First-principles data

compound & space group & system & method & result \\
\hline
V₁₂Cr₂FeRu & No. 139 & - & OFR2 & DOS within ~0.4 eV of EF 1.091 states/eV per atom; enthalpy of mixing ΔH_mix from the P4/mmm end members V₆CrRu and V₆CrFe 1.931 meV per atom \\
CaPd₂In₇ & No. 139 & - & r2SCAN+D3(BJ) & DOS within ~0.4 eV of EF 0.338 states/eV per atom \\
Mg₁₅Sb & No. 187 & neutral magnesium vacancy (V_{Mg}) (site 5 of 5), supercell of 48 atoms & HSE06 & DOS within ~0.4 eV of EF 0.346 states/eV per atom \\
CaPd₂Au₄ & No. 139 & substitutional zinc impurity at the palladium site (Zn_{Pd}), sublattice concentration 1/8 & r2SCAN+SOC & DOS within ~0.4 eV of EF 0.301 states/eV per atom \\
WRhPtNi & No. 119 & - & OFR2 & DOS within ~0.4 eV of EF 0.742 states/eV per atom \\
ZrCu₅ & No. 191 & - & GGA-PBEsol & DOS within ~0.4 eV of EF 0.701 states/eV per atom \\
ordered HfSi₀.₅Ge₀.₅ & No. 123 & - & r2SCAN-L & DOS within ~0.4 eV of EF 0.249 states/eV per atom; enthalpy of mixing ΔH_mix from the Fm3̄m end members HfSi and HfGe 1.865 meV per atom \\
Mn₂ZnGa & No. 123 & neutral boron at an interstitial site (Bᵢ), supercell of 32 atoms & r²SCAN & DOS within ~0.4 eV of EF 0.522 states/eV per atom; near-EF spin polarization -28.78 %; M_tot per cell 48.93 μ_B; highest spin moment of any atom 3.406 μ_B \\